DFT results

compound	symmetry	method	result
TbMn<sub>2</sub>Si<sub>2</sub>	#139	r2SCAN	C11 145 GPa; C12 52.6 GPa; C13 41.2 GPa; C33 193 GPa; C44 90.6 GPa; C66 80.0 GPa
Ir4Al	I4/m	r2SCAN	C11 470 GPa; C12 246 GPa; C13 229 GPa; C33 446 GPa; C44 195 GPa; C66 183 GPa
Y3Ge3Si2	P-62m	r2SCAN	C11 131 GPa; C12 48.2 GPa; C13 52.8 GPa; C33 155 GPa; C44 63.3 GPa
Y<sub>2</sub>IrCuGa<sub>4</sub>	#38	r2SCAN	C11 167 GPa; C12 106 GPa; C13 44.7 GPa; C22 194 GPa; C23 78.3 GPa; C33 165 GPa
C24H16Cd2N18	P-1	r²SCAN+rVV10	C44 4.7 GPa; C55 4.8 GPa; C66 8.8 GPa; C14 2.6 GPa; C15 3.6 GPa; C16 5.9 GPa
Ca2NiPd2	Immm	r2SCAN	C44 20.8 GPa; C55 17.0 GPa; C66 47.4 GPa
Tl-1212 TlSr<sub>2</sub>YCu<sub>2</sub>O<sub>7</sub>	-	r2SCAN	C11 249 GPa; C12 107 GPa; C13 65.4 GPa; C33 216 GPa; C44 51.5 GPa; C66 83.6 GPa
Ba3GaBi	C2/m	r²SCAN+rVV10	C11 40.7 GPa; C12 13.6 GPa; C13 14.3 GPa; C22 37.7 GPa; C23 14.2 GPa; C33 32.5 GPa
La2ZnGa7	P-4m2	r2SCAN	C11 96.8 GPa; C12 63.3 GPa; C13 59.4 GPa; C33 125 GPa; C44 53.9 GPa; C66 41.6 GPa
La<sub>4</sub>Ir<sub>6</sub>O<sub>19</sub>	#197	r2SCAN	C11 262 GPa; C12 74.5 GPa; C44 48.3 GPa
yttrium palladium borocarbide	#139	r2SCAN	C11 258 GPa; C12 155 GPa; C13 135 GPa; C33 283 GPa; C44 50.3 GPa; C66 123 GPa
Hf<sub>3</sub>Zr<sub>2</sub>P<sub>2</sub>	#12	r2SCAN	C44 101 GPa; C55 64.2 GPa; C66 74.5 GPa; C15 -7.0 GPa; C25 3.8 GPa; C35 4.8 GPa
CaScBi	P4/nmm	r²SCAN+rVV10	C11 80.9 GPa; C12 34.7 GPa; C13 24.1 GPa; C33 97.4 GPa; C44 28.2 GPa; C66 43.8 GPa
Au<sub>5</sub>GeBi	#123	r2SCAN	C11 111 GPa; C12 90.5 GPa; C13 101 GPa; C33 124 GPa; C44 7.7 GPa; C66 12.7 GPa
Ba3ScMo2O9	Cm	r²SCAN+U	C46 6.4 GPa
AgZn<sub>2</sub>WO<sub>6</sub>	#1	r2SCAN	C24 -19.4 GPa; C25 -37.0 GPa; C26 -13.0 GPa; C34 -4.5 GPa; C35 -26.5 GPa; C36 -6.5 GPa
skutterudite Rh<sub>2</sub>Ge<sub>3</sub>S<sub>3</sub>	-	r2SCAN	C15 0.3 GPa
La<sub>6</sub>Ge<sub>3</sub>SeS<sub>2</sub>	#12	r²SCAN+rVV10	C44 61.2 GPa; C55 30.5 GPa; C66 27.9 GPa; C15 15.4 GPa; C25 -5.8 GPa; C35 -7.0 GPa
C<sub>16</sub>H<sub>22</sub>CdN<sub>4</sub>O<sub>8</sub>	#2	r²SCAN+rVV10	C44 11.7 GPa; C55 3.1 GPa; C66 13.3 GPa; C14 2.1 GPa; C15 -2.0 GPa; C16 -0.3 GPa
La<sub>8</sub>PdAl<sub>2</sub>	#12	r2SCAN	C46 2.9 GPa
MnPd<sub>4</sub>Au	#65	r2SCAN	C11 202 GPa; C12 146 GPa; C13 141 GPa; C22 208 GPa; C23 149 GPa; C33 201 GPa
La<sub>3</sub>FeIn	#221	r2SCAN	C11 80.2 GPa; C12 34.9 GPa; C44 24.9 GPa
NiPt	#1	r2SCAN	C24 3.8 GPa; C25 -15.0 GPa; C26 20.6 GPa; C34 -14.0 GPa; C35 -5.3 GPa; C36 -15.6 GPa
Sr<sub>2</sub>Au<sub>3</sub>In<sub>6</sub>	#189	r2SCAN	C11 94.7 GPa; C12 46.3 GPa; C13 41.6 GPa; C33 82.4 GPa; C44 20.0 GPa
SrHfV2O8	C2/m	r2SCAN	C44 46.7 GPa; C55 30.1 GPa; C66 28.3 GPa; C15 -21.1 GPa; C25 -11.6 GPa; C35 -3.2 GPa
C10H12N2O6SZn	C2/c	r²SCAN+rVV10	C44 6.8 GPa; C55 3.8 GPa; C66 6.1 GPa; C15 -0.5 GPa; C25 -0.7 GPa; C35 -7.4 GPa
Sc<sub>5</sub>Ru<sub>4</sub>Sn	#123	r2SCAN	C11 241 GPa; C12 73.5 GPa; C13 87.8 GPa; C33 175 GPa; C44 49.7 GPa; C66 46.2 GPa
Ba<sub>8</sub>CuSi<sub>16</sub>	#6	r2SCAN	C46 1.0 GPa
NiPd<sub>2</sub>As<sub>2</sub>	#72	r2SCAN	C44 38.2 GPa; C55 58.9 GPa; C66 47.2 GPa
SrBr<sub>2</sub>·H<sub>2</sub>O	#62	r2SCAN	C44 16.1 GPa; C55 11.4 GPa; C66 14.7 GPa
TiTaNb<sub>2</sub>Mo	#11	r2SCAN	C46 -9.1 GPa
HfZr<sub>4</sub>C<sub>4</sub>	#87	r2SCAN	C11 381 GPa; C12 86.6 GPa; C13 91.8 GPa; C33 421 GPa; C44 130 GPa; C66 144 GPa